Computed values

compound	case	functional	remark	result
non-crystalline Al₂O₃ with 7.2 surface OH groups per square nanometer	reaction C6H4N3* + H2 → benzotriazole + H* at a full inhibitor layer of benzotriazole (bound by benzotriazole + OH* → C6H4N3* + H2O; 3.6 per nm²), cell footprint 1.11 nm², gas pressure set to 10 Pa	transition-state theory on ωB97M-V//r2SCAN+rVV10	r2SCAN+rVV10 missed its lab check on layers' densities and losses; includes a surface proton's move; one patch of a glass that a learned potential made; other bonds change too; the loss may only thin the layer; the slab has a lower form	base-10 logarithm of the per-site net rate in s⁻¹ at 150 °C, assuming no competing reactions -16.6; base-10 logarithm of the per-site net rate in s⁻¹ at 250 °C, assuming no competing reactions -12.6; base-10 logarithm of the per-site net rate in s⁻¹ at 350 °C, assuming no competing reactions -10.2; base-10 logarithm of the per-site net rate in s⁻¹ at 450 °C, assuming no competing reactions -8.4
amorphous MoO3 with 4.1 OH per nm² (a model of molybdenum's native oxide)	reaction [C6H6N]* + MoCl5 → Cl* + [C6H6N]MoCl4 at a full inhibitor layer of aniline (bound by aniline + OH* → C6H6N* + H2O; 2.7 per nm²), less one molecule per cell,, 1.46 nm² cell, gas at 10 Pa	transition-state theory on HSE06-D3(BJ)//r2SCAN+rVV10	not checked against measurements; a structure isn't fully relaxed; an inhibitor lifts off the surface, over an unknown barrier; from a constrained structure, not a true saddle; its electronic state is in doubt; one patch of a glass that a learned potential made; with estimated vibrations	base-10 logarithm of the per-site net rate in s⁻¹ at 250 °C, assuming no competing reactions 1.8; base-10 logarithm of the per-site net rate in s⁻¹ at 400 °C, assuming no competing reactions 4.0; base-10 logarithm of the per-site net rate in s⁻¹ at 550 °C, assuming no competing reactions 3.9
Ru(0001) (clean surface)	reaction [C5H14NSi]* + CoCp(CO)2 → C5H5* + [C5H14NSi]Co(CO)2* (CoCp(CO)2 = dicarbonyl(cyclopentadienyl)cobalt) at a full inhibitor layer of (dimethylamino)trimethylsilane (bound by SiMe3(NMe2) → SiC5H14N* + ½ H2; 1.9 per nm²), cell footprint 1.57 nm², gas pressure set to 10 Pa	transition-state theory on rev-vdW-DF2//r2SCAN+rVV10	not checked against measurements; from a constrained structure, not a true saddle; with estimated vibrations	base-10 logarithm of the per-site net rate in s⁻¹ at 150 °C, assuming no competing reactions -27.4; base-10 logarithm of the per-site net rate in s⁻¹ at 250 °C, assuming no competing reactions -22.5; base-10 logarithm of the per-site net rate in s⁻¹ at 350 °C, assuming no competing reactions -19.5
non-crystalline HfO₂ with 6.7 surface OH groups per square nanometer	reaction OH* + CF3COOH → O2CCF3* + H2O, cell footprint 1.19 nm², gas pressure set to 10 Pa	transition-state theory on r2SCAN+rVV10	this method missed its lab check on sticking probabilities; an upper limit; no saddle was found; one patch of a glass that a learned potential made; with estimated vibrations	base-10 logarithm of the per-site net rate in s⁻¹ at 150 °C, assuming no competing reactions 4.4; base-10 logarithm of the per-site net rate in s⁻¹ at 250 °C, assuming no competing reactions 4.3; base-10 logarithm of the per-site net rate in s⁻¹ at 350 °C, assuming no competing reactions 4.3; base-10 logarithm of the per-site net rate in s⁻¹ at 450 °C, assuming no competing reactions 4.3
monoclinic ZrO₂(1̄11), hydroxylated (4.5 bridging OH per nm²)	reaction O-H* + Hf(NMe2)4 → O-Hf(NMe2)3* + HNMe2 (Hf(NMe2)4 = tetrakis(dimethylamido)hafnium) at a full inhibitor layer of acetic acid (bound by AcOH + OH* → C2H3O2* + H2O; 4.5 per nm²), less one molecule per cell,, cell footprint 1.33 nm², gas pressure set to 10 Pa	transition-state theory on ωB97M-V//r2SCAN+rVV10	not checked against measurements; from a constrained structure, not a true saddle; with estimated vibrations	base-10 logarithm of the per-site net rate in s⁻¹ at 150 °C, assuming no competing reactions 4.1; base-10 logarithm of the per-site net rate in s⁻¹ at 250 °C, assuming no competing reactions 3.5; base-10 logarithm of the per-site net rate in s⁻¹ at 350 °C, assuming no competing reactions 1.7
bare TiSi₂ (C54) (001)	reaction HfCl4 → HfCl3* + Cl* at a full inhibitor layer of 3-hexyne (bound by hexyne → C6H9* + H*; 2.6 per nm²), cell footprint 1.57 nm², gas pressure set to 10 Pa	transition-state theory on r2SCAN+rVV10	not checked against measurements; an unconfirmed saddle; other bonds change too; the product can fall back, so it assumes a further step that takes 1 s; the slab has a lower form; with estimated vibrations	base-10 logarithm of the per-site net rate in s⁻¹ at 150 °C, assuming no competing reactions -22.1; base-10 logarithm of the per-site net rate in s⁻¹ at 250 °C, assuming no competing reactions -20.5; base-10 logarithm of the per-site net rate in s⁻¹ at 350 °C, assuming no competing reactions -19.4
amorphous Si₃N₄ surface with 4.3 NH₂ nm⁻² and 4.3 NH nm⁻²	reaction RuO4 → RuO4* (in which the surface's Si-N bond parts) at a full inhibitor layer of pivalic acid (bound by tBuCOOH + NH2* → C5H9O2* + NH3; 3.4 per nm²), less one molecule per cell,, cell footprint 1.16 nm², gas pressure set to 10 Pa	transition-state theory on HSE06-D3(BJ)//r2SCAN+rVV10	not checked against measurements; from a constrained structure, not a true saddle; its edge-sharing tetrahedra may be unusually reactive; one patch of a glass that a learned potential made; the final products' energy is unknown; the slab has a lower form; with estimated vibrations	base-10 logarithm of the per-site net rate in s⁻¹ at 150 °C, assuming no competing reactions -66.7; base-10 logarithm of the per-site net rate in s⁻¹ at 250 °C, assuming no competing reactions -53.8; base-10 logarithm of the per-site net rate in s⁻¹ at 350 °C, assuming no competing reactions -45.0
non-crystalline TiO₂ with 4.1 surface OH groups per square nanometer	reaction O-H* + Ru(EtCp)2 → O-Ru(EtCp)* + EtCpH (Ru(EtCp)2 = bis(ethylcyclopentadienyl)ruthenium) at a full inhibitor layer of pyridine (bound by pyridine + H* → C5H6N*; 1.4 per nm²), less one molecule per cell,, cell footprint 1.46 nm², gas pressure set to 10 Pa	transition-state theory on HSE06-D3(BJ)//r2SCAN+rVV10	not checked against measurements; one patch of a glass that a learned potential made; with estimated vibrations	base-10 logarithm of the per-site net rate in s⁻¹ at 150 °C, assuming no competing reactions -11.7; base-10 logarithm of the per-site net rate in s⁻¹ at 250 °C, assuming no competing reactions -9.7; base-10 logarithm of the per-site net rate in s⁻¹ at 350 °C, assuming no competing reactions -8.3
non-crystalline SiO₂ with 4.1 surface OH groups per square nanometer	reaction O-[C3H9Si]* + MoCp2H2 → O-MoH(C5H5)2* + [C3H9Si]H (MoCp2H2 = bis(cyclopentadienyl)dihydridomolybdenum) at a full inhibitor layer of (dimethylamino)trimethylsilane (bound by SiMe3(NMe2) + H* → SiC3H9* + C2H7N; 2.8 per nm²), cell footprint 1.45 nm², gas pressure set to 10 Pa	transition-state theory on r2SCAN+rVV10	not checked against measurements; a spectator ligand has slipped on or left its metal; one patch of a glass that a learned potential made; the slab has a lower form; with estimated vibrations	base-10 logarithm of the per-site net rate in s⁻¹ at 150 °C, assuming no competing reactions -36.7; base-10 logarithm of the per-site net rate in s⁻¹ at 250 °C, assuming no competing reactions -29.8; base-10 logarithm of the per-site net rate in s⁻¹ at 350 °C, assuming no competing reactions -25.1
clean (100)-oriented TiN surface	reaction [C2H5S]* + Ru(tmm)(CO)3 → [C2H5S]Ru(tmm)(CO)2* + CO (Ru(tmm)(CO)3 = tricarbonyl(trimethylenemethane)ruthenium) at a full inhibitor layer of ethanethiol (bound by EtSH → C2H5S* + ½ H2; 5.0 per nm²), cell footprint 1.78 nm², gas pressure set to 10 Pa	transition-state theory on rev-vdW-DF2//r2SCAN+rVV10	not checked against measurements; an unconfirmed saddle; its electronic state is in doubt; other bonds change too; with estimated vibrations	base-10 logarithm of the per-site net rate in s⁻¹ at 150 °C, assuming no competing reactions -24.7; base-10 logarithm of the per-site net rate in s⁻¹ at 250 °C, assuming no competing reactions -20.5; base-10 logarithm of the per-site net rate in s⁻¹ at 350 °C, assuming no competing reactions -17.5
W(110) (clean surface)	reaction Mo(CO)6 → Mo(CO)6* (between the inhibitors) at a full inhibitor layer of (dimethylamino)trimethylsilane (bound by SiMe3(NMe2) → SiC5H14N* + ½ H2; 2.0 per nm²), cell footprint 1.48 nm², gas pressure set to 10 Pa	transition-state theory on r2SCAN+rVV10	not checked against measurements; from a constrained structure, not a true saddle; the inhibitors move aside, over an unknown barrier; the top may be a constrained point on the way into the layer; with estimated vibrations	base-10 logarithm of the per-site net rate in s⁻¹ at 150 °C, assuming no competing reactions 4.0; base-10 logarithm of the per-site net rate in s⁻¹ at 250 °C, assuming no competing reactions 3.2; base-10 logarithm of the per-site net rate in s⁻¹ at 350 °C, assuming no competing reactions 2.4
Mo(110) (clean surface)	reaction Mo(CO)6 → Mo(CO)5* + CO* at a full inhibitor layer of trimethylamine (bound by NMe3 → C3H8N* + ½ H2; 3.3 per nm²), cell footprint 1.54 nm², gas pressure set to 10 Pa	transition-state theory on r2SCAN+rVV10	not checked against measurements; from a constrained structure, not a true saddle; the rate leaves out the wait in a deeper state, so may be far too fast; the top may be a constrained point on the way into the layer; with estimated vibrations	base-10 logarithm of the per-site net rate in s⁻¹ at 150 °C, assuming no competing reactions 4.1; base-10 logarithm of the per-site net rate in s⁻¹ at 250 °C, assuming no competing reactions 3.6; base-10 logarithm of the per-site net rate in s⁻¹ at 350 °C, assuming no competing reactions 2.9
Cu(111) (clean surface)	reaction Ru(chd)(CO)3 → RuC8H7O2* + H* + CO* (in which further bonds part too; Ru(chd)(CO)3 = tricarbonyl(1,3-cyclohexadiene)ruthenium), cell footprint 0.88 nm², gas pressure set to 10 Pa	transition-state theory on r2SCAN+rVV10	this method missed its lab check on sticking probabilities; a lower, reacted state exists; assumes that the H is carried off; other bonds change too; with estimated vibrations	base-10 logarithm of the per-site net rate in s⁻¹ at 150 °C, assuming no competing reactions 0.5; base-10 logarithm of the per-site net rate in s⁻¹ at 250 °C, assuming no competing reactions 0.4; base-10 logarithm of the per-site net rate in s⁻¹ at 350 °C, assuming no competing reactions 0.3; base-10 logarithm of the per-site net rate in s⁻¹ at 450 °C, assuming no competing reactions 0.3
Pt(111) (clean surface)	reaction Ru(chd)(CO)3 → RuC9H8O3* (in which its Ru-C bond parts; Ru(chd)(CO)3 = tricarbonyl(1,3-cyclohexadiene)ruthenium), cell footprint 1.07 nm², gas pressure set to 10 Pa	transition-state theory on optB88-vdW//r2SCAN+rVV10	r2SCAN+rVV10 missed its lab check on sticking probabilities; its electronic state is in doubt; the adsorbed molecule has a nearly broken bond; the saddle may be that of another motion; with estimated vibrations	base-10 logarithm of the per-site net rate in s⁻¹ at 150 °C, assuming no competing reactions -9.0; base-10 logarithm of the per-site net rate in s⁻¹ at 250 °C, assuming no competing reactions -4.7; base-10 logarithm of the per-site net rate in s⁻¹ at 350 °C, assuming no competing reactions -1.9; base-10 logarithm of the per-site net rate in s⁻¹ at 450 °C, assuming no competing reactions -0.7
amorphous WO₃, OH coverage 4.1 nm⁻² (native WOx model)	reaction C4H9S* + H2 → BuSH + H* at a full inhibitor layer of butanethiol (bound by BuSH + OH* → C4H9S* + H2O; 4.1 per nm²), cell footprint 1.46 nm², gas pressure set to 10 Pa	transition-state theory on r2SCAN+rVV10	this method missed its lab check on layers' densities and losses; one patch of a glass that a learned potential made; the loss may only thin the layer	base-10 logarithm of the per-site net rate in s⁻¹ at 150 °C, assuming no competing reactions -14.7; base-10 logarithm of the per-site net rate in s⁻¹ at 250 °C, assuming no competing reactions -11.4; base-10 logarithm of the per-site net rate in s⁻¹ at 350 °C, assuming no competing reactions -9.2; base-10 logarithm of the per-site net rate in s⁻¹ at 450 °C, assuming no competing reactions -7.6
non-crystalline Ta₂O₅ with 4.7 surface OH groups per square nanometer	reaction C3H9OSi* + H2 → C3H10OSi + H* at a full inhibitor layer of (dimethylamino)trimethylsilane (bound by SiMe3(NMe2) + H* → SiC3H9* + C2H7N; 3.9 per nm²), cell footprint 1.27 nm², gas pressure set to 10 Pa	transition-state theory on rev-vdW-DF2//r2SCAN+rVV10	r2SCAN+rVV10 missed its lab check on layers' densities and losses; one patch of a glass that a learned potential made; the loss may only thin the layer; the slab has a lower form	base-10 logarithm of the per-site net rate in s⁻¹ at 150 °C, assuming no competing reactions -17.2; base-10 logarithm of the per-site net rate in s⁻¹ at 250 °C, assuming no competing reactions -13.4; base-10 logarithm of the per-site net rate in s⁻¹ at 350 °C, assuming no competing reactions -10.8; base-10 logarithm of the per-site net rate in s⁻¹ at 450 °C, assuming no competing reactions -8.9
wurtzite-type CoO(0001) surface with a bridging OH coverage of 5.7 nm⁻² (model of the native oxide of Co)	reaction HfCl4 → HfCl3* + Cl* at a full inhibitor layer of acetic acid (bound by AcOH + OH* → C2H3O2* + H2O; 5.7 per nm²), cell footprint 1.40 nm², gas pressure set to 10 Pa	transition-state theory on HSE06-D3(BJ)//r2SCAN+rVV10	not checked against measurements; an unconfirmed saddle; in the adsorbed product the ligand only bridges to the surface; the product can fall back, so it assumes a further step that takes 1 s; with estimated vibrations	base-10 logarithm of the per-site net rate in s⁻¹ at 150 °C, assuming no competing reactions -17.3; base-10 logarithm of the per-site net rate in s⁻¹ at 250 °C, assuming no competing reactions -16.5; base-10 logarithm of the per-site net rate in s⁻¹ at 350 °C, assuming no competing reactions -15.9